Relaxed structures from a DFT study of interstitial S at the ⟨100⟩ edge dislocation in Mo (Im-3m)

They can include metastable forms and reference structures, such as a clean host or a free molecule. Learned potentials proposed many of the starting structures, and made any amorphous part.

The defect in the dipole's cell (Mo588S), relaxed in PBEsol with the first 384 atoms held:
589
Lattice="33.1361 0 0 0.0801 30.9729 2.2131 0 0 8.8525" pbc="T T T"
Mo 2.434 0.115 2.214
Mo 15.677 0.063 2.215
Mo 5.752 0.269 2.214
Mo 12.323 0.321 2.215
Mo 9.05 0.395 2.215
Mo 30.522 2.029 2.214
Mo 17.471 2.063 2.214
Mo 0.67 2.172 2.214
Mo 3.99 2.324 2.214
Mo 14.122 2.3 2.215
Mo 7.349 2.524 2.214
Mo 10.694 2.629 2.215
Mo 22.416 4.029 2.215
Mo 25.617 4.036 2.215
Mo 19.206 4.133 2.215
Mo 28.83 4.128 2.214
Mo 15.973 4.303 2.215
Mo 32.056 4.253 2.214
Mo 2.166 4.386 2.214
Mo 5.458 4.538 2.214
Mo 12.685 4.525 2.216
Mo 8.857 4.796 2.215
Mo 24.039 6.228 2.215
Mo 20.884 6.273 2.215
Mo 27.196 6.273 2.215
Mo 17.724 6.394 2.215
Mo 30.359 6.372 2.214
Mo 0.39 6.494 2.215
Mo 3.573 6.622 2.215
Mo 11.289 6.626 2.218
Mo 14.548 6.554 2.215
Mo 6.757 6.777 2.215
Mo 19.416 8.543 2.215
Mo 22.511 8.459 2.215
Mo 25.614 8.457 2.215
Mo 28.721 8.528 2.214
Mo 31.82 8.642 2.214
Mo 16.344 8.687 2.215
Mo 1.76 8.773 2.214
Mo 13.34 8.846 2.216
Mo 4.787 8.926 2.214
Mo 7.712 9.121 2.216
Mo 10.466 9.086 2.216
Mo 21.018 10.728 2.215
Mo 24.078 10.677 2.214
Mo 27.144 10.715 2.214
Mo 30.202 10.817 2.214
Mo 17.98 10.856 2.215
Mo 0.104 10.951 2.214
Mo 14.979 11.032 2.215
Mo 3.113 11.105 2.214
Mo 12.019 11.245 2.215
Mo 6.087 11.284 2.215
Mo 9.059 11.44 2.216
Mo 22.566 12.93 2.214
Mo 25.606 12.921 2.214
Mo 19.54 13.039 2.215
Mo 28.644 13.005 2.214
Mo 31.664 13.139 2.214
Mo 16.539 13.212 2.215
Mo 1.531 13.295 2.214
Mo 13.554 13.409 2.215
Mo 4.524 13.46 2.214
Mo 7.526 13.598 2.215
Mo 10.556 13.59 2.215
Mo 33.128 15.487 2.214
Mo 2.993 15.645 2.214
Mo 15.066 15.583 2.214
Mo 6.005 15.781 2.215
Mo 9.036 15.83 2.215
Mo 12.066 15.757 2.214
Mo 1.456 17.835 2.215
Mo 13.58 17.935 2.214
Mo 4.477 17.969 2.215
Mo 10.555 18.044 2.214
Mo 7.514 18.054 2.215
Mo 2.918 20.157 2.215
Mo 12.102 20.246 2.214
Mo 5.977 20.26 2.215
Mo 9.043 20.297 2.214
Mo 4.4 22.446 2.214
Mo 7.506 22.517 2.214
Mo 10.61 22.515 2.213
Mo 2.761 24.602 2.214
Mo 5.925 24.702 2.214
Mo 9.081 24.747 2.214
Mo 12.236 24.702 2.214
Mo 4.29 26.847 2.214
Mo 7.504 26.938 2.214
Mo 10.705 26.945 2.214
Mo 2.599 28.945 2.214
Mo 5.874 29.08 2.214
Mo 12.366 29.101 2.214
Mo 9.124 29.161 2.214
Mo 0.778 0.038 4.427
Mo 4.091 0.192 4.427
Mo 13.983 0.196 4.428
Mo 7.407 0.346 4.428
Mo 10.68 0.395 4.428
Mo 32.161 2.1 4.427
Mo 2.322 2.247 4.427
Mo 15.801 2.174 4.428
Mo 5.661 2.414 4.427
Mo 12.339 2.514 4.428
Mo 9 2.595 4.428
Mo 24.013 4.018 4.428
Mo 20.811 4.069 4.428
Mo 27.222 4.077 4.428
Mo 17.583 4.215 4.428
Mo 30.44 4.188 4.428
Mo 0.538 4.319 4.428
Mo 14.342 4.405 4.428
Mo 3.791 4.456 4.427
Mo 7.144 4.661 4.428
Mo 10.455 4.899 4.429
Mo 22.459 6.238 4.428
Mo 25.615 6.241 4.428
Mo 19.301 6.326 4.428
Mo 28.774 6.317 4.427
Mo 31.938 6.432 4.428
Mo 16.128 6.475 4.428
Mo 1.97 6.557 4.427
Mo 12.932 6.615 4.43
Mo 5.148 6.69 4.428
Mo 8.415 6.878 4.427
Mo 24.06 8.447 4.428
Mo 20.96 8.493 4.428
Mo 27.167 8.486 4.428
Mo 17.872 8.609 4.428
Mo 30.271 8.582 4.427
Mo 0.225 8.705 4.427
Mo 3.281 8.844 4.428
Mo 14.824 8.769 4.429
Mo 11.86 8.926 4.429
Mo 6.259 9.002 4.428
Mo 9.098 9.301 4.43
Mo 22.546 10.692 4.428
Mo 25.611 10.685 4.427
Mo 19.496 10.786 4.428
Mo 28.675 10.76 4.427
Mo 16.474 10.94 4.428
Mo 31.725 10.88 4.427
Mo 1.613 11.026 4.427
Mo 13.495 11.123 4.428
Mo 4.602 11.191 4.428
Mo 7.555 11.398 4.428
Mo 10.557 11.389 4.429
Mo 24.086 12.912 4.427
Mo 21.05 12.973 4.428
Mo 27.127 12.953 4.427
Mo 18.036 13.118 4.428
Mo 30.156 13.068 4.427
Mo 0.031 13.216 4.427
Mo 15.046 13.31 4.428
Mo 3.028 13.378 4.427
Mo 6.022 13.54 4.428
Mo 12.062 13.508 4.428
Mo 9.043 13.622 4.428
Mo 31.628 15.407 4.428
Mo 16.56 15.487 4.427
Mo 1.492 15.567 4.427
Mo 4.498 15.715 4.428
Mo 13.567 15.676 4.427
Mo 7.518 15.821 4.428
Mo 10.553 15.811 4.428
Mo 33.089 17.759 4.428
Mo 2.965 17.906 4.428
Mo 5.994 18.022 4.428
Mo 12.071 18.002 4.427
Mo 9.035 18.062 4.428
Mo 1.396 20.094 4.428
Mo 4.446 20.214 4.428
Mo 13.624 20.189 4.427
Mo 7.51 20.289 4.427
Mo 10.575 20.283 4.427
Mo 2.85 22.392 4.428
Mo 5.954 22.488 4.427
Mo 9.06 22.527 4.427
Mo 12.161 22.481 4.427
Mo 4.346 24.657 4.427
Mo 7.506 24.734 4.427
Mo 10.661 24.736 4.427
Mo 2.68 26.786 4.427
Mo 5.898 26.898 4.427
Mo 12.31 26.905 4.427
Mo 9.107 26.956 4.427
Mo 0.96 28.874 4.427
Mo 4.24 29.016 4.427
Mo 14.005 29.014 4.428
Mo 7.503 29.132 4.427
Mo 10.745 29.151 4.428
Mo 32.342 30.936 4.427
Mo 2.434 0.115 6.641
Mo 15.677 0.063 6.641
Mo 5.753 0.269 6.64
Mo 12.323 0.321 6.641
Mo 9.05 0.395 6.641
Mo 30.522 2.029 6.641
Mo 17.471 2.063 6.641
Mo 0.67 2.172 6.641
Mo 3.99 2.324 6.64
Mo 14.122 2.3 6.641
Mo 7.349 2.524 6.641
Mo 10.694 2.629 6.641
Mo 22.416 4.029 6.641
Mo 25.617 4.036 6.641
Mo 19.206 4.133 6.641
Mo 28.83 4.128 6.641
Mo 15.973 4.303 6.641
Mo 32.056 4.253 6.641
Mo 2.166 4.386 6.641
Mo 5.458 4.538 6.64
Mo 12.685 4.525 6.642
Mo 8.857 4.797 6.641
Mo 24.039 6.228 6.641
Mo 20.884 6.273 6.641
Mo 27.196 6.273 6.641
Mo 17.724 6.394 6.641
Mo 30.359 6.372 6.64
Mo 0.39 6.494 6.641
Mo 3.573 6.622 6.641
Mo 11.289 6.626 6.643
Mo 14.548 6.554 6.642
Mo 6.757 6.777 6.641
Mo 19.416 8.543 6.641
Mo 22.511 8.459 6.641
Mo 25.614 8.457 6.641
Mo 28.721 8.528 6.641
Mo 31.82 8.642 6.64
Mo 16.344 8.687 6.642
Mo 1.76 8.773 6.64
Mo 13.34 8.846 6.643
Mo 4.787 8.926 6.641
Mo 7.712 9.121 6.642
Mo 10.466 9.086 6.643
Mo 21.018 10.728 6.641
Mo 24.078 10.677 6.641
Mo 27.144 10.715 6.64
Mo 30.202 10.817 6.64
Mo 17.98 10.856 6.641
Mo 0.104 10.951 6.64
Mo 14.979 11.032 6.641
Mo 3.113 11.105 6.64
Mo 12.019 11.245 6.641
Mo 6.087 11.284 6.641
Mo 9.059 11.44 6.642
Mo 22.566 12.93 6.641
Mo 25.606 12.921 6.64
Mo 19.54 13.039 6.641
Mo 28.644 13.005 6.64
Mo 31.664 13.139 6.64
Mo 16.539 13.212 6.641
Mo 1.531 13.295 6.64
Mo 13.554 13.409 6.641
Mo 4.524 13.46 6.64
Mo 7.526 13.598 6.641
Mo 10.556 13.59 6.641
Mo 33.128 15.487 6.64
Mo 2.993 15.645 6.641
Mo 15.066 15.583 6.64
Mo 6.005 15.781 6.641
Mo 9.036 15.83 6.641
Mo 12.066 15.757 6.641
Mo 1.456 17.835 6.641
Mo 13.58 17.935 6.64
Mo 4.477 17.969 6.641
Mo 10.555 18.044 6.64
Mo 7.514 18.054 6.641
Mo 2.918 20.157 6.641
Mo 12.102 20.246 6.64
Mo 5.977 20.26 6.641
Mo 9.043 20.297 6.64
Mo 4.4 22.446 6.641
Mo 7.506 22.517 6.64
Mo 10.61 22.515 6.64
Mo 2.761 24.602 6.641
Mo 5.925 24.702 6.64
Mo 9.081 24.747 6.64
Mo 12.236 24.702 6.64
Mo 4.29 26.847 6.64
Mo 7.504 26.938 6.64
Mo 10.705 26.945 6.64
Mo 2.599 28.945 6.64
Mo 5.874 29.08 6.64
Mo 12.366 29.101 6.641
Mo 9.124 29.161 6.64
Mo 0.778 0.038 8.854
Mo 4.091 0.192 8.854
Mo 13.983 0.196 8.854
Mo 7.407 0.346 8.854
Mo 10.68 0.395 8.855
Mo 32.161 2.1 8.854
Mo 2.322 2.247 8.854
Mo 15.801 2.174 8.855
Mo 5.661 2.414 8.854
Mo 12.339 2.514 8.855
Mo 9 2.595 8.855
Mo 24.013 4.018 8.855
Mo 20.811 4.069 8.854
Mo 27.222 4.077 8.854
Mo 17.583 4.215 8.854
Mo 30.44 4.188 8.854
Mo 0.538 4.319 8.854
Mo 14.341 4.405 8.855
Mo 3.791 4.456 8.854
Mo 7.144 4.661 8.855
Mo 10.456 4.897 8.856
Mo 22.459 6.238 8.855
Mo 25.615 6.241 8.855
Mo 19.301 6.326 8.855
Mo 28.774 6.317 8.854
Mo 31.938 6.432 8.855
Mo 16.128 6.475 8.855
Mo 1.97 6.557 8.854
Mo 12.932 6.615 8.857
Mo 5.148 6.69 8.855
Mo 8.415 6.878 8.854
Mo 24.06 8.447 8.855
Mo 20.96 8.493 8.855
Mo 27.167 8.486 8.854
Mo 17.872 8.609 8.855
Mo 30.271 8.582 8.854
Mo 0.225 8.705 8.854
Mo 3.281 8.844 8.854
Mo 14.824 8.769 8.856
Mo 11.86 8.926 8.856
Mo 6.259 9.002 8.855
Mo 9.098 9.301 8.856
Mo 22.546 10.692 8.854
Mo 25.611 10.685 8.854
Mo 19.496 10.786 8.855
Mo 28.675 10.76 8.854
Mo 16.474 10.94 8.855
Mo 31.725 10.88 8.854
Mo 1.613 11.026 8.854
Mo 13.495 11.123 8.855
Mo 4.602 11.192 8.854
Mo 7.555 11.398 8.854
Mo 10.557 11.389 8.855
Mo 24.086 12.912 8.854
Mo 21.05 12.973 8.854
Mo 27.127 12.953 8.854
Mo 18.036 13.118 8.855
Mo 30.156 13.068 8.854
Mo 0.031 13.216 8.854
Mo 15.046 13.31 8.855
Mo 3.028 13.378 8.854
Mo 6.022 13.54 8.855
Mo 12.062 13.508 8.855
Mo 9.043 13.622 8.855
Mo 31.628 15.407 8.854
Mo 16.56 15.487 8.854
Mo 1.492 15.567 8.854
Mo 4.498 15.715 8.855
Mo 13.567 15.676 8.854
Mo 7.518 15.821 8.855
Mo 10.553 15.811 8.854
Mo 33.089 17.759 8.855
Mo 2.965 17.906 8.854
Mo 5.994 18.022 8.855
Mo 12.071 18.002 8.854
Mo 9.035 18.062 8.854
Mo 1.396 20.094 8.855
Mo 4.446 20.214 8.854
Mo 13.624 20.189 8.854
Mo 7.51 20.289 8.854
Mo 10.575 20.283 8.854
Mo 2.85 22.392 8.854
Mo 5.954 22.488 8.854
Mo 9.06 22.527 8.854
Mo 12.161 22.481 8.854
Mo 4.346 24.657 8.854
Mo 7.506 24.734 8.854
Mo 10.661 24.736 8.853
Mo 2.68 26.786 8.854
Mo 5.898 26.898 8.854
Mo 12.31 26.905 8.854
Mo 9.107 26.956 8.854
Mo 0.96 28.874 8.854
Mo 4.24 29.016 8.854
Mo 14.005 29.014 8.854
Mo 7.503 29.132 8.854
Mo 10.745 29.151 8.854
Mo 32.342 30.936 8.854
Mo 24.005 1.816 2.215
Mo 20.756 1.893 2.215
Mo 27.247 1.885 2.215
Mo 24.086 15.145 2.214
Mo 21.058 15.217 2.214
Mo 27.116 15.19 2.214
Mo 30.128 15.326 2.214
Mo 18.056 15.387 2.214
Mo 22.571 17.393 2.213
Mo 25.594 17.376 2.214
Mo 28.6 17.51 2.215
Mo 19.57 17.562 2.214
Mo 31.592 17.676 2.215
Mo 16.583 17.762 2.214
Mo 24.079 19.569 2.213
Mo 21.109 19.712 2.212
Mo 27.051 19.673 2.212
Mo 18.141 19.935 2.214
Mo 30.022 19.862 2.215
Mo 33.023 20.021 2.216
Mo 15.138 20.115 2.214
Mo 22.697 21.902 2.197
Mo 25.456 21.878 2.201
Mo 19.787 22.11 2.21
Mo 28.365 22.051 2.212
Mo 31.376 22.197 2.215
Mo 1.307 22.332 2.214
Mo 16.771 22.281 2.213
Mo 13.703 22.43 2.213
Mo 26.419 24.228 2.187
Mo 21.709 24.261 2.183
Mo 29.594 24.345 2.219
Mo 18.539 24.414 2.217
Mo 32.745 24.482 2.215
Mo 15.387 24.579 2.214
Mo 24.062 26.284 2.196
Mo 27.693 26.428 2.21
Mo 20.428 26.469 2.209
Mo 30.957 26.592 2.214
Mo 1.065 26.723 2.214
Mo 17.158 26.675 2.213
Mo 13.917 26.841 2.214
Mo 22.347 28.473 2.209
Mo 25.784 28.456 2.212
Mo 29.131 28.642 2.216
Mo 18.985 28.695 2.214
Mo 32.448 28.803 2.215
Mo 15.649 28.911 2.214
Mo 24.074 30.577 2.219
Mo 20.781 30.699 2.216
Mo 27.358 30.677 2.217
Mo 17.433 30.92 2.215
Mo 30.677 30.858 2.215
Mo 24.068 24.145 3.517
Mo 22.382 1.839 4.427
Mo 25.623 1.837 4.428
Mo 19.112 1.976 4.428
Mo 28.878 1.954 4.429
Mo 22.569 15.164 4.425
Mo 25.603 15.151 4.425
Mo 19.555 15.298 4.426
Mo 28.623 15.256 4.426
Mo 24.082 17.356 4.423
Mo 27.104 17.425 4.428
Mo 21.063 17.458 4.427
Mo 30.097 17.591 4.427
Mo 18.076 17.659 4.427
Mo 15.085 17.854 4.427
Mo 22.58 19.598 4.427
Mo 25.578 19.578 4.427
Mo 19.633 19.841 4.423
Mo 28.529 19.783 4.424
Mo 31.515 19.945 4.428
Mo 16.646 20.03 4.427
Mo 24.079 21.693 4.433
Mo 21.269 22.012 4.417
Mo 26.888 21.966 4.417
Mo 29.859 22.12 4.429
Mo 18.292 22.192 4.426
Mo 32.903 22.269 4.429
Mo 15.244 22.363 4.427
Mo 20.144 24.321 4.437
Mo 27.991 24.271 4.439
Mo 31.15 24.416 4.426
Mo 1.181 24.544 4.428
Mo 16.982 24.499 4.425
Mo 13.817 24.648 4.427
Mo 22.172 26.289 4.404
Mo 25.951 26.262 4.408
Mo 29.323 26.506 4.431
Mo 18.797 26.568 4.428
Mo 32.582 26.657 4.428
Mo 15.534 26.761 4.427
Mo 20.712 28.543 4.429
Mo 27.415 28.508 4.43
Mo 30.787 28.727 4.43
Mo 17.319 28.804 4.43
Mo 22.437 30.618 4.433
Mo 25.71 30.609 4.434
Mo 19.117 30.807 4.428
Mo 29.017 30.771 4.429
Mo 24.068 28.323 4.453
S 24.075 23.807 5.934
Mo 24.005 1.816 6.643
Mo 20.755 1.893 6.641
Mo 27.247 1.884 6.641
Mo 24.085 15.143 6.639
Mo 21.056 15.214 6.64
Mo 27.118 15.188 6.64
Mo 30.129 15.326 6.64
Mo 18.055 15.387 6.64
Mo 22.568 17.38 6.637
Mo 25.597 17.364 6.638
Mo 28.604 17.506 6.641
Mo 19.566 17.558 6.639
Mo 31.594 17.675 6.641
Mo 16.58 17.76 6.64
Mo 24.079 19.517 6.638
Mo 21.1 19.695 6.641
Mo 27.06 19.655 6.642
Mo 18.141 19.934 6.639
Mo 30.022 19.86 6.641
Mo 33.023 20.022 6.641
Mo 15.138 20.115 6.64
Mo 28.363 22.037 6.64
Mo 19.791 22.096 6.638
Mo 31.373 22.201 6.641
Mo 1.306 22.332 6.641
Mo 16.775 22.284 6.639
Mo 13.705 22.429 6.64
Mo 29.584 24.344 6.644
Mo 18.551 24.412 6.642
Mo 32.743 24.481 6.641
Mo 15.39 24.579 6.64
Mo 27.67 26.416 6.638
Mo 20.451 26.459 6.637
Mo 30.958 26.587 6.64
Mo 1.066 26.723 6.64
Mo 17.159 26.67 6.64
Mo 13.917 26.841 6.64
Mo 22.397 28.427 6.64
Mo 25.736 28.41 6.642
Mo 29.117 28.635 6.639
Mo 18.999 28.688 6.637
Mo 32.446 28.802 6.641
Mo 15.651 28.91 6.641
Mo 24.074 30.578 6.642
Mo 20.785 30.698 6.636
Mo 27.355 30.677 6.637
Mo 17.434 30.92 6.64
Mo 30.676 30.857 6.64
Mo 22.674 21.821 6.664
Mo 25.483 21.792 6.66
Mo 21.718 24.238 6.674
Mo 26.423 24.201 6.685
Mo 24.064 26.128 6.767
Mo 22.579 19.589 8.848
Mo 25.58 19.568 8.849
Mo 20.136 24.319 8.837
Mo 28.001 24.27 8.84
Mo 18.796 26.572 8.85
Mo 27.425 28.52 8.848
Mo 20.702 28.553 8.847
Mo 22.435 30.624 8.846
Mo 25.713 30.614 8.847
Mo 22.382 1.836 8.854
Mo 25.623 1.834 8.855
Mo 19.112 1.977 8.852
Mo 28.878 1.955 8.853
Mo 22.569 15.165 8.854
Mo 25.603 15.152 8.854
Mo 19.555 15.297 8.855
Mo 28.624 15.255 8.855
Mo 24.082 17.355 8.855
Mo 27.103 17.426 8.853
Mo 21.063 17.459 8.852
Mo 30.097 17.59 8.854
Mo 18.076 17.658 8.853
Mo 15.085 17.854 8.853
Mo 19.629 19.837 8.855
Mo 28.533 19.778 8.855
Mo 31.517 19.944 8.854
Mo 16.645 20.029 8.853
Mo 24.081 21.705 8.852
Mo 21.266 22.009 8.863
Mo 26.891 21.963 8.866
Mo 29.86 22.118 8.855
Mo 18.29 22.19 8.852
Mo 32.904 22.269 8.855
Mo 15.243 22.363 8.853
Mo 31.152 24.415 8.854
Mo 1.182 24.544 8.853
Mo 16.982 24.498 8.853
Mo 13.817 24.648 8.852
Mo 22.193 26.278 8.855
Mo 25.936 26.251 8.859
Mo 29.325 26.51 8.852
Mo 32.582 26.657 8.854
Mo 15.534 26.76 8.853
Mo 24.067 28.359 8.851
Mo 30.789 28.728 8.851
Mo 17.317 28.805 8.851
Mo 19.117 30.806 8.852
Mo 29.016 30.771 8.853
Mo 24.061 24.212 9.403
